Simulation summary

Compound  Case  Functional  Remark  Result
clean W(110)  inhibitor layer of acetylacetone (enol) (bound by Hacac → C5H7O2* + ½ H2), 1.48 nm² of surface per supercell  rev-vdW-DF2//r²SCAN+rVV10  r2SCAN+rVV10 missed its lab check on layers' densities and losses; this form may be reached only by further steps  incremental reaction energy per molecule from 0 to 0.7 molecules per nm² -3.03 eV; incremental reaction energy per molecule from 0.7 to 1.3 molecules per nm² -3.05 eV; incremental reaction energy per molecule from 1.3 to 2 molecules per nm² -3.23 eV; incremental reaction energy per molecule from 2 to 2.7 molecules per nm² -2.22 eV; incremental reaction energy per molecule from 2.7 to 3.4 molecules per nm² -0.02 eV
clean Ru(0001)  inhibitor layer of butylsilane (bound by SiH3(nBu) → SiC4H10* + H2), 1.57 nm² of surface per supercell  r²SCAN+rVV10  this method missed its lab check on layers' densities and losses; some protons have moved  incremental reaction energy per molecule from 0 to 0.6 molecules per nm² -2.83 eV; incremental reaction energy per molecule from 0.6 to 1.3 molecules per nm² -2.86 eV; incremental reaction energy per molecule from 1.3 to 1.9 molecules per nm² -2.89 eV; incremental reaction energy per molecule from 1.9 to 2.5 molecules per nm² -2.83 eV; incremental reaction energy per molecule from 2.5 to 4.4 molecules per nm² -2.35 eV; incremental reaction energy per molecule from 4.4 to 5.1 molecules per nm² -2.33 eV
(101) surface of α-cristobalite SiO2 at a coverage of 4.9 NH2 nm⁻²  inhibitor layer of butanethiol (bound by BuSH + NH2* → C4H9S* + NH3), 1.63 nm² of surface per supercell  HSE06-D3(BJ)//r²SCAN+rVV10  r2SCAN+rVV10 missed its lab check on layers' densities and losses; the slab has a lower form; this layer may not form  incremental reaction energy per molecule from 0 to 0.6 molecules per nm² -0.30 eV; incremental reaction energy per molecule from 0.6 to 1.2 molecules per nm² -0.36 eV; incremental reaction energy per molecule from 1.2 to 1.8 molecules per nm² -0.38 eV; incremental reaction energy per molecule from 1.8 to 2.5 molecules per nm² -0.20 eV; incremental reaction energy per molecule from 2.5 to 3.1 molecules per nm² -0.33 eV; incremental reaction energy per molecule from 3.1 to 3.7 molecules per nm² -0.36 eV
bare TiN(100)  inhibitor layer of benzotriazole (bound by benzotriazole → C6H4N3* + ½ H2), 1.78 nm² cell  optB88-vdW//r²SCAN+rVV10  r2SCAN+rVV10 missed its lab check on layers' densities and losses; its electronic state is in doubt  incremental reaction energy per molecule from 3.4 to 3.9 molecules per nm² -2.35 eV; incremental reaction energy per molecule from 3.9 to 4.5 molecules per nm² -1.87 eV; incremental reaction energy per molecule from 4.5 to 5 molecules per nm² -0.87 eV; incremental reaction energy per molecule from 5 to 5.6 molecules per nm² 1.26 eV
clean Cu(111)  ordered monolayer of the alkyne C20H38 (R-C≡CH → RCC* + ½ H2, R = octadecyl)  BEEF-vdW on rev-vdW-DF2 geometries  not checked against measurements; a small difference, which magnifies errors  grafting energy per additional molecule between grafting densities of 3.64 and 4.55 nm⁻² (negative = favourable) -0.8 eV; grafting energy per additional molecule between grafting densities of 4.55 and 5.21 nm⁻² (negative = favourable) -0.3 eV
F-terminated amorphous HfO2 (6.7 F nm⁻²)  inhibitor layer of butanethiol (bound by BuSH + F* → C4H9S* + HF), 1.19 nm² of surface per supercell  HSE06-D3(BJ)//r²SCAN+rVV10  r2SCAN+rVV10 missed its lab check on layers' densities and losses; one patch of a glass that a learned potential made; sensitive to the site; the slab has a lower form; this layer may not form  incremental reaction energy per molecule from 0 to 0.8 molecules per nm² -0.28 eV; incremental reaction energy per molecule from 0.8 to 1.7 molecules per nm² -0.09 eV; incremental reaction energy per molecule from 1.7 to 2.5 molecules per nm² -0.13 eV; incremental reaction energy per molecule from 2.5 to 3.3 molecules per nm² 0.47 eV
amorphous Al2O3 with 7.2 OH per nm²  inhibitor layer of 1-octanethiol (bound by OctSH + OH* → C8H17S* + H2O), 1.11 nm² cell  r²SCAN+rVV10  this method missed its lab check on layers' densities and losses; one patch of a glass that a learned potential made; the full layer is unfavourable at 200 °C and 100 Pa; the slab has a lower form  incremental reaction energy per molecule from 3.6 to 4.5 molecules per nm² 0.32 eV; incremental reaction energy per molecule from 4.5 to 5.4 molecules per nm² 0.41 eV
adsorbate-free Cu2O(111)  ordered monolayer of the phosphonic acid C18H39O3P (R-PO(OH)2 → RPO3H* + H*, R = octadecyl, H* on a surface anion)  r²SCAN+rVV10 on rev-vdW-DF2 geometries  not checked against measurements; a non-stoichiometric surface may be more stable; a small difference, which magnifies errors; at one density or more, not every molecule is bonded to the surface; at one density or more, protons moved, so the layer isn't quite the equation's product; at one density or more, includes a rearrangement of the surface  grafting energy per additional molecule between grafting densities of 3.23 and 4.84 nm⁻² (negative = favourable) -3.4 eV
NH2/NH-terminated amorphous Si3N4 (4.3 NH2/nm², 4.3 NH/nm²)  inhibitor layer of isopropanol (bound by iPrOH → C3H7O* + H*, opening a bond of the surface), 1.16 nm² of surface per supercell  optB88-vdW//r²SCAN+rVV10  r2SCAN+rVV10 missed its lab check on layers' densities and losses; one patch of a glass that a learned potential made; sensitive to the site; the slab has a lower form; this layer may not form  incremental reaction energy per molecule from 0 to 0.9 molecules per nm² -1.87 eV
bare Co(0001)  ordered monolayer of the sulfonic acid C18H38O3S (R-SO3H → RSO3* + ½ H2, R = octadecyl)  rev-vdW-DF2  not checked against measurements; a small difference, which magnifies errors  grafting energy per additional molecule between grafting densities of 3.17 and 3.81 nm⁻² (negative = favourable) -2.2 eV; grafting energy per additional molecule between grafting densities of 3.81 and 4.76 nm⁻² (negative = favourable) -3.1 eV
pristine anatase TiO2(101)  ordered monolayer of the sulfonic acid C12H26O3S (R-SO3H → RSO3* + H*, R = dodecyl, H* on a surface anion)  rev-vdW-DF2  not checked against measurements; a small difference, which magnifies errors  grafting energy per additional molecule between grafting densities of 2.58 and 3.45 nm⁻² (negative = favourable) -2.2 eV; grafting energy per additional molecule between grafting densities of 3.45 and 5.17 nm⁻² (negative = favourable) -1.9 eV
bare Au(111)  ordered monolayer of the alkyne C10H18 (R-C≡CH → RCC* + ½ H2, R = octyl)  rev-vdW-DF2  not checked against measurements; without the herringbone reconstruction; a small difference, which magnifies errors  grafting energy per additional molecule between grafting densities of 3.92 and 4.58 nm⁻² (negative = favourable) -0.4 eV; grafting energy per additional molecule between grafting densities of 4.58 and 5.49 nm⁻² (negative = favourable) -0.3 eV
pristine (-111) facet of monoclinic-phase ZrO2  ordered monolayer of the thiol C2H6S (R-SH → RS* + H*, R = ethyl, H* on a surface anion)  rev-vdW-DF2  not checked against measurements; a small difference, which magnifies errors; at one density or more, protons moved, so the layer isn't quite the equation's product  grafting energy per additional molecule between grafting densities of 2.25 and 4.51 nm⁻² (negative = favourable) -0.9 eV
clean Mo(110)  ordered monolayer of the phosphonic acid C18H39O3P (R-PO(OH)2 → RPO3* + H2, R = octadecyl)  BEEF-vdW on rev-vdW-DF2 geometries  not checked against measurements; a small difference, which magnifies errors  grafting energy per additional molecule between grafting densities of 3.58 and 4.09 nm⁻² (negative = favourable) -3.0 eV; grafting energy per additional molecule between grafting densities of 4.09 and 4.77 nm⁻² (negative = favourable) -3.1 eV